Simulation summary

We ran LDA on PbWSe4 in #10 (remark: doubtful: it includes the strain energy of another functional's geometry) and found that its heat of formation is -0.22 eV per atom.
When Mo4SSe7 in #156 is calculated with LDA (remark: doubtful: it includes the strain energy of another functional's geometry), the heat of formation is -0.77 eV per atom.
We ran PBEsol on Sn2O in #141 and found that its heat of formation is -0.59 eV per atom.
We ran PBE on La2Fe4Si3Sb in #99 and found that its heat of formation is -0.54 eV per atom.
When Ga6PAs2Sb3 in Pm is calculated with PBEsol, the heat of formation is -0.19 eV per atom.
When Ta2Ru3Ni3 in Pmmm is calculated with PBE, the heat of formation is -0.30 eV per atom.
When KLiTa2O6 in #65 is calculated with PBE, the heat of formation is -2.63 eV per atom.
We ran PET-OMAD-S (machine-learned potential) on Cs2TiCl4Br2 in #44 and found that its heat of formation is -1.84 eV per atom.
We ran SevenNet-0 (machine-learned potential) on TiReS3Te in #156 (remark: doubtful: it includes the strain energy of another functional's geometry) and found that its heat of formation is -0.60 eV per atom.
When GaAl3N4 in P-43m is calculated with PBE, the heat of formation is -1.12 eV per atom.
We ran SCAN on Co2AgAl in #187 (remark: doubtful: it includes the strain energy of another functional's geometry) and found that its heat of formation is 0.03 eV per atom.
When MgGeSi2O6 in #146 is calculated with MACE-MPA-0 (machine-learned potential) (remark: doubtful: it relaxed to a cell whose proportions differ from the given one's by over 8%), the heat of formation is -2.44 eV per atom.
When Lu3ZrS4 in #221 is calculated with PET-OMAD-S (machine-learned potential), the heat of formation is -1.72 eV per atom.
When Na4Au2CS in #38 is calculated with revTPSS (remark: doubtful: it includes the strain energy of another functional's geometry), the heat of formation is -0.10 eV per atom.
We ran MS2 on ScGaN2 in #156 and found that its heat of formation is -1.03 eV per atom.
We ran PBEsol on Ta2NbC3 in #164 and found that its heat of formation is -0.67 eV per atom.
When Sr2RuNbO6 in #123 is calculated with PBE, the heat of formation is -2.41 eV per atom.
When PbSnO2Te in I4mm is calculated with LDA (remark: doubtful: it includes the strain energy of another functional's geometry), the heat of formation is -1.11 eV per atom.
We ran LDA on ScNbSe4 in #187 and found that its heat of formation is -0.99 eV per atom.
When ZnMgSeTe in P3m1 is calculated with PET-MAD-S 1.6 (machine-learned potential), the heat of formation is -0.91 eV per atom.
When Rb3TaO8 in #121 is calculated with PBE (remark: doubtful: it includes the strain energy of another functional's geometry), the heat of formation is -1.41 eV per atom.
When Hf2Nb2TiC5 in #160 is calculated with PBE (remark: doubtful: it includes the strain energy of another functional's geometry), the heat of formation is -0.83 eV per atom.
We ran rev-vdW-DF2 on WMoO6 in #11 and found that its heat of formation is -2.15 eV per atom.
We ran MACE-MPA-0 (machine-learned potential) on PbHg2SeTe2 in #44 and found that its heat of formation is -0.22 eV per atom.